DFT results

| Formula | Space group | Case | Method | Remark | Result |
|---|---|---|---|---|---|
| non-crystalline In-Zn oxide of metal composition In:Zn = 1:1 | - | O atom (bonded to 1 In and 3 Zn; 2.67 Å from the defect) at interstitial H (charge -1; as H on metal; nearest metals Zn at 1.7 Å, In at 1.8 Å, Zn at 2.7 Å, Zn at 2.8 Å and Zn at 2.8 Å) | r2SCAN | such values missed their lab check; a learned potential made the glass; usually not the lowest form at this charge | quadrupole coupling C_Q of ¹⁷O 2.53 MHz; field-gradient asymmetry η 0.63 |
| diamond-cubic Ge | Fd-3m, no. 227 | interstitial Ge (Ge_i), total magnetic moment 0 μB for q = +2 and 1 μB for q = +1 | DD-r2SCAN | one charge is never the lowest (negative U); one vibration describes it poorly; from an extrapolated curve; such barriers missed their lab check, and real ones can be far lower | classical capture barrier from the configuration-coordinate curves (electron capture at charge +2) 0.15 eV |